DFT results

Crystal & System & Theory & Remark & Result \\
\hline
SiO2-covered 4H-SiC(1-100) & Si atom (bonded to 2 O at 1.63 to 1.69 Å and 1 C at 2.15 Å; 2.6 Å from the defect's centre; 1.5 Å into the amorphous SiO2 from the interface) at interstitial C (charge 0; 0.9 Å into the 4H-SiC from the interface) in a stack & HSE06 ΔSCF & atoms' shifts narrowly missed their lab check; one small model of the interface; includes a wider rearrangement of the stack; atoms move off their sites; the frozen core made Si's shifts 12% too large in test molecules & core-level Si 2p binding-energy shift (relative to the same atom without the defect) -0.65 eV \\
nitrided SiO2 on Si(001) & Si atom (bonded to 1 N at 1.75 Å, 1 S at 2.16 Å and 2 Si at 2.34 to 2.36 Å; bonded to the added S; 1.2 Å into the Si from the interface) at a regular Si-Si bond with added S (charge 0; 0.9 Å into the Si from the interface) in a stack & HSE06 ΔSCF & atoms' shifts narrowly missed their lab check; one small model of the interface; the frozen core made Si's shifts 12% too large in test molecules & core-level Si 2p binding-energy shift (relative to the mean line inside the Si without the defect) 1.20 eV \\
SiO2-capped Si0.75Ge0.25(001) pseudomorphically strained to silicon & Si atom (bonded to 3 O at 1.63 to 1.65 Å and 1 Si at 2.52 Å; 1.3 Å from the defect's centre; 4.7 Å into the amorphous SiO2 from the interface) at an O vacancy (charge 0; 5.6 Å into the amorphous SiO2 from the interface) in a stack & PBEsol ΔSCF on HSE06 geometries & atoms' shifts narrowly missed their lab check; one small model of the interface; the alloy is an ordered stand-in; the frozen core made Si's shifts 12% too large in test molecules & core-level Si 2p binding-energy shift (relative to the same atom without the defect) -0.59 eV; initial-state part of the Si 2p shift (relative to the same atom without the defect) -0.04 eV; final-state (screening) part of the Si 2p shift (relative to the same atom without the defect) -0.55 eV \\